DFT results

MACE-MPA-0 (machine-learned potential) predicts that Sn$_3$Ge$_8$Pb (P3m1) (-2.25% equibiaxial strain in (11$\bar{2}$0), other strain components zero) has a minimum optical phonon frequency ω$_{min}$ at the Γ point (imaginary modes negative) of 27.99 1/cm. SevenNet-l3i5 (machine-learned potential) gives SnNiLuLi (F$\bar{4}$3m) (-2% biaxial strain parallel to (001)) a minimum optical phonon frequency ω$_{min}$ at the Γ point (imaginary modes negative) of 108.5 1/cm. HISS gives titanium monosulphide (P6$_3$/mmc) a minimum optical phonon frequency ω$_{min}$ at the Γ point (imaginary modes negative) of 266.6 1/cm. DFT-PBEsol gives TiSiC$_2$ (P$\bar{4}$m2) a minimum optical phonon frequency ω$_{min}$ at the Γ point (imaginary modes negative) of 256.1 1/cm. DFT-PBEsol gives Zn4As2IBr (I-4) (+1.6% biaxial strain in the (100) plane, other dimensions held) a minimum optical phonon frequency ω$_{min}$ at the Γ point (imaginary modes negative) of 30.88 1/cm. DFT-PBEsol gives Ag2ZnSiO4 (Pc) (-0.5% uniaxial strain along [001]) a minimum optical phonon frequency ω$_{min}$ at the Γ point (imaginary modes negative) of 38.75 1/cm. DFT-PBEsol gives K4HClBr2 (P2/m) (+2.25% biaxial strain in the (001) plane, other dimensions held) a minimum optical phonon frequency ω$_{min}$ at the Γ point (imaginary modes negative) of 43.08 1/cm, a mean electronic dielectric constant ε$_∞$ of 2.573 and a static refractive index n(0) averaged over directions of 1.604. rVV10 predicts that Ge2GaSbSe5 (R3m) has a minimum optical phonon frequency ω$_{min}$ at the Γ point (imaginary modes negative) of -30.14 1/cm. SevenNet-l3i5+D3(BJ) (machine-learned potential) predicts that silver tantalate (R$\bar{3}$c) has a minimum optical phonon frequency ω$_{min}$ at the Γ point (imaginary modes negative) of 52.51 1/cm. PET-MAD-S 1.6 (machine-learned potential) predicts that PbHfGe$_2$O$_8$ (Cmm2) has a minimum optical phonon frequency ω$_{min}$ at the Γ point (imaginary modes negative) of 95.82 1/cm, an average κ$_L$ at 300 K of 10.31 W/(m K) and a directionally averaged lattice thermal conductivity at 300 K without isotope scattering of 10.40 W/(m K). PET-OMAD-S (machine-learned potential) gives SnZr$_6$Zn (P$\bar{6}$m2) a minimum optical phonon frequency ω$_{min}$ at the Γ point (imaginary modes negative) of 78.30 1/cm. vdW-DF gives Mg3SnTe4 (P4/mmm) a minimum optical phonon frequency ω$_{min}$ at the Γ point (imaginary modes negative) of 41.11 1/cm. DFT-PBEsol gives Rb$_2$CsBr$_3$ (P$\bar{3}$m1) (cell parameters taken from CsRb$_2$Cl$_3$) a minimum optical phonon frequency ω$_{min}$ at the Γ point (imaginary modes negative) of 55.00 1/cm. PET-OMAD-S (machine-learned potential) predicts that Bi$_2$Al$_5$As$_2$Sb (R3m) has a minimum optical phonon frequency ω$_{min}$ at the Γ point (imaginary modes negative) of 27.51 1/cm. DFT-PBEsol predicts that Sn$_2$K$_2$PSb (P3m1) (cell parameters taken from Rb$_2$Sn$_2$PSb) has a minimum optical phonon frequency ω$_{min}$ at the Γ point (imaginary modes negative) of 30.02 1/cm. DFT-PBEsol gives Sn$_2$GeSiO$_8$ (Cmm2) a minimum optical phonon frequency ω$_{min}$ at the Γ point (imaginary modes negative) of 131.6 1/cm, a mean electronic dielectric constant ε$_∞$ of 4.387, an average κ$_L$ at 300 K of 17.77 W/(m K), a directionally averaged lattice thermal conductivity at 300 K without isotope scattering of 18.34 W/(m K) and a static refractive index n(0) averaged over directions of 2.095.